DFT results

At the DD-r2SCAN level, a substitutional cobalt impurity at the hafnium site (Co_Hf) in zircon-type hafnium orthosilicate (most stable geometry for each charge state) (remark: not checked against measurements) shows a (1−/2−) CTL above the VBM of 3.21 eV, a pressure coefficient of ε(-1/-2) − E_V of 41 meV/GPa and a pressure coefficient of E_C − ε(-1/-2) of -17 meV/GPa.
According to PBEsol on HSE06 geometries, the nitrogen-yttrium pair (N_O–Y_Zr) in monoclinic zirconium oxide (charge +1, spin 1/2, on the O site with 3 Zr at a mean 2.09 Å, about C1 symmetry, nucleus: Y with 6 O at 2.17 to 2.32 Å and 1 N at 3.02 Å, part of the defect, 3.02 Å from the atom with the most spin) (remark: the isotropic part lacks core polarization) has a ⁸⁹Y isotropic hyperfine coupling constant of -0.01 MHz and a ⁸⁹Y dipolar hyperfine coupling constant T (A∥ = A_iso + 2T) of -0.08 MHz.
According to LAK ΔSCF on r2SCAN geometries, a Zn atom (with a share of the trapped electrons; neighbours O at 1.94 and 1.99 Å; nearest metal Zn at 2.38 Å; 1.77 Å from the defect) at an O vacancy (charge 0; the missing O was bonded to 4 Zn; nearest metals Zn at 1.8 Å, Zn at 1.8 Å, Zn at 1.9 Å, Zn at 3.0 Å and Ga at 3.3 Å) in amorphous gallium zinc oxide with an atomic Ga:Zn ratio of 1:1 (remark: not checked against measurements; a learned potential made the glass) has a zinc 2p core-level binding energy minus its mean value in the film without defects of 0.28 eV.
At the r2SCAN ΔSCF level, an O atom (of a hydroxyl; neighbours Ga at 1.93 Å (which has 4 O), Zn at 2.07 Å (4 O), Zn at 2.31 Å (5 O); H at 0.969 Å; 0.97 Å from the defect) at interstitial H (charge +1; as a hydroxyl; nearest metals Ga at 2.5 Å, Zn at 2.6 Å, Zn at 2.9 Å, Zn at 2.9 Å and Zn at 3.0 Å) in amorphous gallium zinc oxide with an atomic Ga:Zn ratio of 1:5 (remark: a learned potential made the glass; without the cell's charged background, about 0.2 eV higher per unit of positive charge) shows an oxygen 1s core-level binding energy minus its mean value in the film without defects of 2.24 eV.
According to hybrid DFT (HSE06), C on O's site next to Ge on Si's site in α-quartz SiO2 in P3221 (in its lowest form at each charge) (remark: not checked against measurements) has a defect relaxation volume in charge state -1 at E_F = E_VBM of 12.0 Å³ and a defect relaxation volume in charge state -1 at E_F = E_CBM of -4.8 Å³.
According to RPBE//rev-vdW-DF2, N2H4* → NH2NH* + H* on Ru(0001) with 2.0 trimethylenemethane units per nm² preadsorbed (1.02 nm² cell, tmm: trimethylenemethane) (remark: any barrier to entering the layer is left out) has a transition-state energy referenced to the vapor-phase reactant of 0.57 eV.
At the DFT (r2SCAN) level, bulk CdTe (F-43m) in which 6.25% of the cadmium sites are occupied by aluminum (impurity density 9.0×10²⁰ cm⁻³) (periodic dopant array, charge state q = 0, cell fixed to the undoped r2SCAN+rVV10 lattice, no SOC) (remark: not checked against measurements; the sampled k-points may miss some valleys) shows an E_F − E_CBM of the pure host at equal electron concentration with a homogeneous compensating background charge of 1.143 eV.
At the DFT (LDA) level, the AbC AbC-stacked SnSSe/PtSe2 heterobilayer with SnSSe on top, ordered S-Sn-Se from the bottom (stacking written from the bottom layer up, anion sites capitalized, lattice mismatch fully accommodated by strain) (remark: not checked against measurements; rough, as the gap is nearly or fully closed) shows an interlayer spacing d (between the facing atomic planes) of 2.431 Å, an electrostatic potential offset between vacuum plateaus (top minus bottom) of 259.5 mV, an ω_shear (rigid layers) of 29.1 1/cm and an interlayer breathing frequency ω_LB in the rigid-layer model of 30.4 1/cm.